| crystal | case | theory | minimum Nb-Rh distance from the solute [Å] | minimum Nb-Al distance from the solute [Å] | Voronoi volume of the Nb solute [Å³] |
|---|---|---|---|---|---|
| Nb substituting for Al at the Σ3 (111)[1-10] symmetric tilt grain boundary in CsCl-type RhAl | most stable site, one solute atom per 0.61 nm² | r2SCAN | 2.56 | 2.90 | 13.8 |